DFT results

HSE06 ΔSCF on r2SCAN+rVV10 geometries run on aminated m-HfO2(001) (3.8 μ-NH2 nm⁻², 3.8 μ-OH nm⁻²), F atom (in F5Mo; bonded to Mo; F-Mo 1.88 Å; one of 4 alike) of reacted MoF6 (split into F5Mo (on O) and F (on Hf)), adsorption density 0.95 nm⁻² (remark: its lab check passed, but had no case like this; the surface is metastable, as it has a lower form; other products may be lower) finished: binding energy E_b of the fluorine 1s level with respect to the vacuum level of the surface without adsorbates (calibrated to one measured line) = 689.45 eV
HSE06 ΔSCF on r2SCAN+rVV10 geometries run on In0.5Ga0.5As(110) (clean surface), F atom (bonded to In of the surface) of reacted SF6 (split into F3S (with no bond to the surface), F (on In), F (on As) and F (on Ga)), adsorption density 0.69 nm⁻² (remark: its lab check passed, but had no case like this; the alloy is an ordered stand-in; other products may be lower) finished: binding energy E_b of the fluorine 1s level with respect to the vacuum level of the surface without adsorbates (calibrated to one measured line) = 689.09 eV
PBEsol ΔSCF on HSE06 geometries run on amorphous Al2O3 on amorphous SiO2, added F atom (bonded to 1 Al at 1.74 Å; 0.4 Å into the amorphous SiO2 from the interface) at an O vacancy with added 2 F (charge 0; 0.2 Å into the amorphous Al2O3 from the interface) in a stack (remark: atoms' shifts narrowly missed their lab check; one small model of the interface) finished: F 1s peak position (binding energy, amorphous Al2O3 VBM at zero, calibrated to one experimental peak) = 682.38 eV
r2SCAN ΔSCF on r2SCAN+rVV10 geometries run on adsorbate-free Al (111) facet, F atom (bonded to Al of the surface; one of 2 alike) of reacted XeF2 (split into Xe (with no bond to the surface) and 2 × F (on Al)), adsorption density 0.91 nm⁻² (remark: its lab check passed, but had no case like this; other products may be lower) finished: F 1s core-level binding energy relative to E_F (calibrated against one experimental peak) = 683.82 eV
r2SCAN ΔSCF on r2SCAN+rVV10 geometries run on Cl/Si(111) (1 ML, one Cl on each top Si), F atom (in CF2; bonded to C; one of 2 alike) of reacted CF2 (turned into CClF2 (with Cl from the slab, on Si)), adsorption density 0.87 nm⁻² (remark: other products may be lower) finished: binding energy E_b of the fluorine 1s level with respect to the vacuum level of the surface without adsorbates (calibrated to one measured line) = 692.03 eV
PBEsol ΔSCF on r2SCAN+rVV10 geometries run on Ru(0001), with a quarter layer of O in hcp hollows (2×2), F atom (bonded to C, and to Ru of the surface) of intact adsorbed CH2F2, coverage 0.99 per nm² (remark: its lab check passed, but had no case like this) finished: F 1s core-level binding energy relative to E_F (calibrated against one experimental peak) = 686.74 eV
r2SCAN ΔSCF on r2SCAN+rVV10 geometries run on hydroxylated α-cristobalite SiO2(101) (single silanols, 4.9 OH/nm²), F atom (in F4H3N2W; bonded to W; accepting an H bond from O; one of 3 alike) of the adsorbed product of the step O-WF5* + N2H4 → O-WF4(NHNH2)* + HF (earlier: WF6 binds at O-H and loses F as HF), adsorption density 0.61 nm⁻² (remark: its lab check passed, but had no case like this; the product may have lower forms) finished: binding energy E_b of the fluorine 1s level with respect to the vacuum level of the surface without adsorbates (calibrated to one measured line) = 690.90 eV
r2SCAN ΔSCF on r2SCAN+rVV10 geometries run on bare monoclinic-phase ZrO2 (-111) substrate, F atom (bonded to Xe) of intact adsorbed XeF2, adsorption density 0.75 nm⁻² (remark: its lab check passed, but had no case like this; at best metastable, as a reacted form is lower; less sure, as electrons probably drifted into a level that the hole pulls down) finished: binding energy E_b of the fluorine 1s level with respect to the vacuum level of the surface without adsorbates (calibrated to one measured line) = 690.35 eV
RPBE ΔSCF on r2SCAN+rVV10 geometries run on clean cubic TaN(100) in a distorted geometry, F atom (bonded to Si, and to Ta of the surface; one of 3 alike) of intact adsorbed SiF4, adsorption density 0.65 nm⁻² (remark: its lab check passed, but had no case like this; the thin slab distorts; the surface is metastable, as it has a lower form; partly dissociated, with a bond stretched by over 18%; the slab is probably too thin, so it may be 0.4 eV off) finished: F 1s core-level binding energy relative to E_F (calibrated against one experimental peak) = 685.72 eV
HSE06 ΔSCF on r2SCAN+rVV10 geometries run on buckled-dimer Si0.5Ge0.5(100)p(2×2) surface without adsorbates, F atom (bonded to Si of the surface; F-surface Si 1.60 Å; one of 2 alike) of reacted ClF3 (split into Cl (on Ge) and 3 × F (on Si)), adsorption density 0.82 nm⁻² (remark: one random arrangement of the alloy; other products may be lower) finished: binding energy E_b of the fluorine 1s level with respect to the vacuum level of the surface without adsorbates (calibrated to one measured line) = 690.19 eV
LAK ΔSCF on r2SCAN geometries run on a-ZrO2 between two TiN(001) contacts (5.2 extra O/nm²), added F atom (bonded to 1 Ti at 2.10 Å and 2 Zr at 2.24 to 2.29 Å; 1.9 Å into the amorphous ZrO2 from the electrode's outer plane) at F on O's site (1.9 Å into the amorphous ZrO2 from the electrode's outer plane) in a stack (remark: atoms' shifts narrowly missed their lab check; one small model of the interface; the oxide's binding energies are probably too high) finished: F 1s BE (vs. E_F, calibrated to one measured line) = 685.94 eV
PBEsol ΔSCF on r2SCAN+rVV10 geometries run on AlN (0001) face with adsorbed fluorine (F/top-layer Al atomic ratio = 0.75), surface F atom (bonded to Al, and to Zn of the adsorbate; 0.1 Å below the adsorbate-free surface's top heavy atom) beside intact adsorbed ZnEt2, adsorption density 1.00 nm⁻² (remark: its lab check passed, but had no case like this; the slab has an unscreened polarization field; the slab's own field lowers the top's lines by roughly 0.55 eV against the substrate's; at best metastable, as a reacted form is lower; a bond of the surface opens) finished: binding energy E_b of the fluorine 1s level with respect to the vacuum level of the surface without adsorbates (calibrated to one measured line) = 691.67 eV
PBEsol ΔSCF on r2SCAN+rVV10 geometries run on clean wurtzite ZnO(10-10), F atom (in F5W; bonded to W, and to Zn of the surface) of the adsorbed product of the step WF6 → WF5* + F*, adsorption density 0.75 nm⁻² (remark: its lab check passed, but had no case like this; the product may have lower forms; less sure, as electrons probably drifted into a level that the hole pulls down) finished: binding energy E_b of the fluorine 1s level with respect to the vacuum level of the surface without adsorbates (calibrated to one measured line) = 691.04 eV
r2SCAN ΔSCF on r2SCAN+rVV10 geometries run on bixbyite In2O3 exposing an adsorbate-free (111) plane, F atom (bonded to 3 In of the surface) of reacted WF6 (split into F5W (on In and O) and F (on In)), adsorption density 0.56 nm⁻² (remark: its lab check passed, but had no case like this; other products may be lower) finished: binding energy E_b of the fluorine 1s level with respect to the vacuum level of the surface without adsorbates (calibrated to one measured line) = 689.64 eV
PBEsol ΔSCF on r2SCAN+rVV10 geometries run on chlorinated rutile TiO2(110), with 2.6 terminal Cl and 2.6 bridging Cl per nm², F atom (bonded to 2 Ti of the surface) of reacted F2 (split into 2 × F (on Ti)), adsorption density 0.87 nm⁻² (remark: its lab check passed, but had no case like this; other products may be lower) finished: binding energy E_b of the fluorine 1s level with respect to the vacuum level of the surface without adsorbates (calibrated to one measured line) = 690.93 eV
PBEsol ΔSCF on r2SCAN+rVV10 geometries run on bare hexagonal La2O3(0001) surface, F atom (bonded to 2 La of the surface) of reacted ClF3 (split into ClF (on La) and 2 × F (on La)), adsorption density 0.83 nm⁻² (remark: its lab check passed, but had no case like this; other products may be lower; a little less sure, as it converged slowly) finished: binding energy E_b of the fluorine 1s level with respect to the vacuum level of the surface without adsorbates (calibrated to one measured line) = 688.68 eV
RPBE ΔSCF on r2SCAN+rVV10 geometries run on bare TiN(100), F atom (bonded to Ti, and to Ti of the surface; one of 4 alike) of intact adsorbed TiF4, coverage 0.86 per nm² (remark: its lab check passed, but had no case like this) finished: F 1s core-level binding energy relative to E_F (calibrated against one experimental peak) = 685.12 eV
RPBE ΔSCF on r2SCAN+rVV10 geometries run on bare (001) surface of C54-TiSi2, F atom (bonded to C; one of 2 alike) of intact adsorbed CF3, adsorption density 0.64 nm⁻² (remark: its lab check passed, but had no case like this; the thin slab distorts; the surface is metastable, as it has a lower form) finished: F 1s core-level binding energy relative to E_F (calibrated against one experimental peak) = 687.92 eV
PBEsol ΔSCF on r2SCAN+rVV10 geometries run on amorphous InGaZnO4 with a surface OH density of 6.9 nm⁻², F atom (in F4W; bonded to W; accepting an H bond from O; one of 3 alike) of the adsorbed product of the step O-H* + O-WF5* → (O)2WF4* + HF (earlier: WF6 binds at O-H and loses F as HF), adsorption density 0.86 nm⁻² (remark: its lab check passed, but had no case like this; one small patch, and a learned potential made the glass; the surface is metastable, as it has a lower form; the product may have lower forms) finished: binding energy E_b of the fluorine 1s level with respect to the vacuum level of the surface without adsorbates (calibrated to one measured line) = 689.86 eV
HSE06 ΔSCF on r2SCAN+rVV10 geometries run on MgO(100) (clean surface), F atom (in C4F5; bonded to C, and to Mg of the surface; one of 2 alike) of reacted hexafluorobutadiene (split into C4F5 (on Mg and O) and F (on Mg)), adsorption density 0.71 nm⁻² (remark: its lab check passed, but had no case like this; other products may be lower) finished: binding energy E_b of the fluorine 1s level with respect to the vacuum level of the surface without adsorbates (calibrated to one measured line) = 691.38 eV
PBEsol ΔSCF on r2SCAN+rVV10 geometries run on β-Si3N4(0001) surface with 6.0 NH2 and 6.0 NH groups per nm², F atom (in C5H4F3O2, which has no bond to the surface; bonded to C; one of 3 alike) of reacted trifluoroacetylacetone (enol) (split into C5H4F3O2 (with no bond to the surface) and H (on N)), adsorption density 0.67 nm⁻² (remark: its lab check passed, but had no case like this; other products may be lower) finished: binding energy E_b of the fluorine 1s level with respect to the vacuum level of the surface without adsorbates (calibrated to one measured line) = 691.79 eV